DFT results

a-As40Te42Se18 by r2SCAN+rVV10 (remark: a learned potential made the glass; this method failed its lab check; its conductivities tend to be low) => Allen-Feldman thermal conductivity at 300 K 0.124 W/(m K), thermal diffusivity at 300 K 0.0997 mm²/s
amorphous As28Sb10Te38Se24 by r2SCAN+rVV10 (remark: a learned potential made the glass; this method failed its lab check; its conductivities tend to be low) => Allen-Feldman thermal conductivity at 300 K 0.140 W/(m K), thermal diffusivity at 300 K 0.111 mm²/s
amorphous Al66Ca20Si14 oxynitride with 17% N by r2SCAN+rVV10 (remark: a learned potential made the glass; this method failed its lab check; its conductivities tend to be low) => Allen-Feldman thermal conductivity at 300 K 1.17 W/(m K), thermal diffusivity at 300 K 0.519 mm²/s
a-Sb17Ge15Te47S21 by r2SCAN+rVV10 (remark: a learned potential made the glass; this method failed its lab check; its conductivities tend to be low) => Allen-Feldman thermal conductivity at 300 K 0.133 W/(m K), thermal diffusivity at 300 K 0.111 mm²/s
amorphous 40In2O3–26.7Ga2O3–33.3SnO2 (mol%) by r2SCAN+rVV10 (remark: a learned potential made the glass; this method failed its lab check; its conductivities tend to be low) => Allen-Feldman thermal conductivity at 300 K 0.795 W/(m K), thermal diffusivity at 300 K 0.315 mm²/s
amorphous 40.4Bi2O3–35.1Ga2O3–24.6TeO2 (mol%) by r2SCAN+rVV10 (remark: a learned potential made the glass; this method failed its lab check; its conductivities tend to be low) => Allen-Feldman thermal conductivity at 300 K 0.479 W/(m K), thermal diffusivity at 300 K 0.231 mm²/s
amorphous 64.9SiO2–21.6Al2O3–13.5Y2O3 (mol%) by r2SCAN+rVV10 (remark: a learned potential made the glass; this method failed its lab check; its conductivities tend to be low) => Allen-Feldman thermal conductivity at 300 K 0.844 W/(m K), thermal diffusivity at 300 K 0.416 mm²/s
amorphous Ge30Sb21Se26S23 by r2SCAN+rVV10 (remark: a learned potential made the glass; this method failed its lab check; its conductivities tend to be low) => Allen-Feldman thermal conductivity at 300 K 0.177 W/(m K), thermal diffusivity at 300 K 0.125 mm²/s